At the r2SCAN+rVV10 on rescaled rev-vdW-DF2 geometries level, substitutional Sn at the Co site 3.8 Å below the Co/Si-terminated CoSi₂(110) surface (remark: the same calculation in rev-vdW-DF2 missed its lab check on pure metals) shows a substitution energy (Sn taken from solid α-Sn, Co returned to ferromagnetic solid Co) of 3.88 eV.

At the BEEF-vdW on rescaled rev-vdW-DF2 geometries level, substitutional I at the Ta site 0.8 Å below the Si-terminated TaSi₂(101̄2) surface (I relaxes off the site) (remark: the same calculation in rev-vdW-DF2 missed its lab check on pure metals; a host atom moved far off its site) shows an E_sub (I from HI(g) − ½H₂(g), Ta to Ta(s)) of 0.80 eV.

At the RPBE on rescaled rev-vdW-DF2 geometries level, one phosphorus atom replacing a host atom in the outermost atomic plane of the stepped (321) face of molybdenum (remark: the same calculation in rev-vdW-DF2 missed its lab check on pure metals) shows a ΔE_sub (P from PH₃(g) − 3/2 H₂(g), Mo to Mo(s)) of -2.33 eV and an energy of segregation from the corresponding site 4.0 Å deep to this site (negative if favorable) of -2.73 eV.

At the rev-vdW-DF2 level, P in place of one Si atom 0.3 Å below the Si-terminated C49-TiSi2(021) surface (axes a < c < b) (remark: this method missed its lab check on pure metals; the real surface would probably be partly covered by its own adatoms) shows a ΔE_sub (P from PH₃(g) − 3/2 H₂(g), Si to Si(s)) of -1.20 eV and an energy of segregation from the corresponding site 5.1 Å deep to this site (negative if favorable) of -0.76 eV.

At the rev-vdW-DF2 level, Pt in place of one Nb atom 1.2 Å below the Si-terminated NbSi2(10-12) surface (remark: this method missed its lab check on pure metals) shows a substitutional formation energy E_form (Pt supplied by solid platinum, Nb removed to solid niobium) of 0.16 eV and an energy of segregation from the corresponding site 4.1 Å deep to this site (negative if favorable) of -1.33 eV.

According to RPBE on rescaled rev-vdW-DF2 geometries, one W atom filling a single Si vacancy 2.5 Å beneath the Ni/Si-terminated (111) facet of NiSi (axes b < a < c) (remark: the same calculation in rev-vdW-DF2 missed its lab check on pure metals; a whole plane shifted sideways, so it may depend on the slab's size) has a substitutional formation energy E_form (W supplied by solid tungsten, Si removed to solid silicon) of 2.27 eV and an energy of segregation from the corresponding site 4.9 Å deep to this site (negative if favorable) of -0.59 eV.

According to r2SCAN+rVV10 on rescaled rev-vdW-DF2 geometries, one palladium atom incorporated on the molybdenum sublattice of tetragonal MoSi₂ at 1.1 Å below the silicon-terminated (112) face (remark: the same calculation in rev-vdW-DF2 missed its lab check on pure metals; metastable, as a structure with a displaced host atom lies lower) has a substitutional formation energy E_form (Pd supplied by solid palladium, Mo removed to solid molybdenum) of 1.04 eV and an energy of segregation from the corresponding site 5.0 Å deep to this site (negative if favorable) of -0.95 eV.

According to rev-vdW-DF2, the Ir(100) slab with a single Ag-for-Ir substitution at 1.8 Å depth (remark: this method missed its lab check on pure metals; the real surface reconstructs, unlike this one) has a substitutional formation energy E_form (Ag supplied by solid silver, Ir removed to solid iridium) of 1.70 eV and an energy of segregation from the corresponding site 3.8 Å deep to this site (negative if favorable) of 0.32 eV.

At the RPBE on rescaled rev-vdW-DF2 geometries level, substitutional B at the Al site 2.2 Å below the Al/Rh-terminated RhAl(110) surface (remark: the same calculation in rev-vdW-DF2 missed its lab check on pure metals) shows a ΔE_sub (B from BH₃(g) − 3/2 H₂(g), Al to Al(s)) of 1.68 eV and an energy of segregation from the corresponding site 4.3 Å deep to this site (negative if favorable) of -0.30 eV.

At the BEEF-vdW on rescaled rev-vdW-DF2 geometries level, W in place of one Si atom 2.1 Å below the Ru/Si-terminated CsCl-type RuSi(110) surface (remark: the same calculation in rev-vdW-DF2 missed its lab check on pure metals) shows a substitutional formation energy E_form (W supplied by solid tungsten, Si removed to solid silicon) of 1.59 eV and an energy of segregation from the corresponding site 4.2 Å deep to this site (negative if favorable) of -0.55 eV.

According to r2SCAN+rVV10 on rescaled rev-vdW-DF2 geometries, Cu in place of one Rh atom 1.8 Å below the Rh(100) surface (remark: the same calculation in rev-vdW-DF2 missed its lab check on pure metals) has a substitutional formation energy E_form (Cu supplied by solid copper, Rh removed to solid rhodium) of 0.31 eV and an energy of segregation from the corresponding site 3.7 Å deep to this site (negative if favorable) of -0.08 eV.

At the r2SCAN+rVV10 on rescaled rev-vdW-DF2 geometries level, As_Al in RuAl(100) (Al-terminated, top-plane site) (remark: the same calculation in rev-vdW-DF2 missed its lab check on pure metals) shows a ΔE_sub (As from AsH₃(g) − 3/2 H₂(g), Al to Al(s)) of -0.44 eV and an energy of segregation from the corresponding site 5.8 Å deep to this site (negative if favorable) of -0.38 eV.

According to BEEF-vdW on rescaled rev-vdW-DF2 geometries, substitutional C at the Si site 2.6 Å below the Si/Ti-terminated Ti₅Si₃(0001) surface (remark: the same calculation in rev-vdW-DF2 missed its lab check on pure metals) has a substitution energy of C for Si (C referenced to gas-phase CH₄ minus 2 H₂, Si to solid Si) of 3.01 eV and an energy of segregation from the corresponding site 5.1 Å deep to this site (negative if favorable) of -0.09 eV.

At the rev-vdW-DF2 level, the Cu(100) slab with a single Ni-for-Cu substitution at 1.8 Å depth (remark: this method missed its lab check on pure metals) shows a ΔE_subst with ferromagnetic Ni(s) as source and Cu(s) as sink of -0.02 eV and an energy of segregation from the corresponding site 5.4 Å deep to this site (negative if favorable) of 0.00 eV.

According to BEEF-vdW on rescaled rev-vdW-DF2 geometries, ferromagnetic Ni(111) with one Ni atom at a depth of 2.0 Å replaced by As (remark: the same calculation in rev-vdW-DF2 missed its lab check on pure metals) has a substitutional formation energy E_f (μ_As from gaseous AsH₃ minus 3/2 H₂, μ_Ni from ferromagnetic solid Ni) of -1.07 eV and an energy of segregation from the corresponding site 4.0 Å deep to this site (negative if favorable) of 0.04 eV.

According to RPBE on rescaled rev-vdW-DF2 geometries, one In atom filling a single Co vacancy 0.2 Å beneath the Al/Co-terminated (110) facet of CoAl (In relaxes off the site) (remark: the same calculation in rev-vdW-DF2 missed its lab check on pure metals) has a substitutional formation energy E_f (μ_In from gaseous InH₃ minus 3/2 H₂, μ_Co from ferromagnetic solid Co) of -1.77 eV and an energy of segregation from the corresponding site 4.1 Å deep to this site (negative if favorable) of -3.60 eV.